First-principles data

| crystal | theory | breaking C-H bond distance at the TS [Å] | imaginary frequency of the transition state (magnitude, rigid slab) [cm-1] | q<sub>ads</sub>(TS), net Bader charge [e] | zero-point energy correction to the forward activation energy [eV] |
|---|---|---|---|---|---|
| reaction CH2C* → CHC* + H* on Si-terminated ZrSi2(021) (axes c < a < b) | rev-vdW-DF2 | 1.62 | 983 | -2.33 | -0.15 |